Q: What does MS2 give for Ga_Si in Si (Ia-3) (1 out of 32) (remark: doubtful: it includes the strain energy of another functional's geometry)?
A: The substitution energy is 0.74 eV.

Task: estimate the PBE result for Cl_C in Zr5C2N3 (R-3m) (1 out of 8).
Answer: substitution energy 1.89 eV

Task: estimate the PBEsol result for Ga_Pb in α-PbF2 (Pnma) (1 out of 8) (remark: doubtful).
Answer: substitution energy 1.43 eV

Task: estimate the SevenNet-l3i5 (machine-learned potential) result for S_N (site 2 of 2) in β-Si3N4 (1 out of 16).
Answer: substitution energy 3.62 eV

Q: What does PW91 give for F_N (next to 2 Hf and 4 Ti) in Hf3TiC2N2 (P4mm) (1 out of 8) (remark: doubtful: it includes the strain energy of another functional's geometry)?
A: The substitution energy is -0.99 eV.

Task: estimate the PBEsol result for Zn_Al (site 2 of 2) in InGaAl2Sb4 (P1) (1 out of 8) (remark: doubtful: it includes the strain energy of another functional's geometry).
Answer: substitution energy 0.79 eV

Q: What does PBE give for P_S in zinc-blende CaS (1 out of 16)?
A: The substitution energy is 3.60 eV.

Q: What does LDA give for Ga_Si (site 1 of 2) in SnSiC2 (P3m1) (1 out of 8) (remark: doubtful: it includes the strain energy of another functional's geometry)?
A: The substitution energy is 1.67 eV.

Q: What does PBEsol give for Ga_Mg in dolomite-type MgCdC2O6 (R-3) (1 out of 4) (remark: doubtful: it includes the strain energy of another functional's geometry)?
A: The substitution energy is 4.65 eV.

Task: estimate the LDA result for O_N (site 1 of 8) in SiGe5N8 (Pm) (1 out of 16) (remark: doubtful: it includes the strain energy of another functional's geometry).
Answer: substitution energy -0.10 eV

Q: What does SevenNet-l3i5 (machine-learned potential) give for Al substituting for Zn in chalcopyrite ZnGeAs2 (I-42d) (1 in 8)?
A: The substitution energy is -0.36 eV.

Q: What does SevenNet-l3i5 (machine-learned potential) give for Bi_Ge in Mg2SnGeO6 (R3) (1 out of 4)?
A: The substitution energy is 2.99 eV.

Q: What does PBE give for B_C in zinc-blende SiC (1 out of 27) (remark: doubtful: it includes the strain energy of another functional's geometry)?
A: The substitution energy is 2.24 eV.

Task: estimate the PBE+D3 result for Bi_Pb in PbGeO4 (Cmmm) (1 out of 4) (remark: doubtful: it includes the strain energy of another functional's geometry).
Answer: substitution energy -0.22 eV

Q: What does MACE-MPA-0 (machine-learned potential) give for As_P in MgCdPI (P3m1) (-1% biaxial strain in the (0001) plane (indexed on the ordered cell), 1 in 9)?
A: The substitution energy is 0.06 eV.

Q: What does PBEsol give for Nb_Sn in Cu2ZnSnS4 (I-4) (1 out of 4)?
A: The substitution energy is -0.46 eV.

Task: estimate the PBE result for Pt substituting for Co in Fe7Co (Im-3m) (1 in 4).
Answer: substitution energy -0.28 eV

Q: What does PBEsol give for Mn_Ni (site 2 of 2) in CoNi3Si8 (Pmmm) (1 out of 6)?
A: The substitution energy is 0.34 eV.

Q: What does PET-MAD-S 1.6 (machine-learned potential) give for Hf substituting for Ti (3-fold site) in Ti8C5 (R-3m) (1 in 16)?
A: The substitution energy is 0.28 eV.

Task: estimate the PET-OMat-S (machine-learned potential) result for P_C in HfNbC2 (P3m1) (1 out of 18).
Answer: substitution energy 0.73 eV

Q: What does PBE give for Cd_Ga (site 4 of 4) in Ga4AlAs5 (R3m) (1 out of 16)?
A: The substitution energy is 1.10 eV.

Q: What does r2SCAN+rVV10 give for Zn substituting for In in CuInSe2 (P-4m2) (1 in 8) (remark: doubtful: it includes the strain energy of another functional's geometry)?
A: The substitution energy is 0.03 eV.

Q: What does r2SCAN give for Hg substituting for Al in Sc3InAlN5 (R3m) (1 in 4) (remark: doubtful: it includes the strain energy of another functional's geometry)?
A: The substitution energy is 6.85 eV.

Q: What does PET-OMat-S (machine-learned potential) give for Pt substituting for Co (6-fold site) in Zr4Co7Si6 (Im-3m) (1 in 14)?
A: The substitution energy is -1.12 eV.